[r²SCAN] Ti2Sr2Sb2OF2 in I4/mmm, No. 139, ε_biax = +1.5% in the (001) plane: minimum optical phonon frequency ω_min at the Γ point (imaginary modes negative) = 75.68 cm-1
[GGA-PBEsol] LaTeO in Cmce, No. 64, ε_biax = +1% in the (001) plane: volume per atom = 23.2 Å³/atom